First-principles data

LiAgSr2O4 (P4/mmm) was studied in r2SCAN, where its density equals 5.31 g/cm³, its energy above competing phases equals -18 meV/atom and its cohesive energy equals 4.43 eV/atom.
ZrNb3C4 (Pm-3m) was studied in r2SCAN, where its density equals 7.45 g/cm³, its energy above competing phases equals 24 meV/atom, its cohesive energy equals 7.65 eV/atom and its states at Fermi level equals 0.33 per eV per atom.
Within r2SCAN, Sc2Zr2Pt3Cu (Pn-3m) is found to have a density of 10.64 g/cm³, an energy above competing phases of 93 meV/atom, a cohesive energy of 5.98 eV/atom and a states at Fermi level of 0.75 per eV per atom.
Within r2SCAN, AuBiAs6P8 (Pnma) is found to have a density of 4.79 g/cm³, an energy above competing phases of 39 meV/atom and a cohesive energy of 3.13 eV/atom.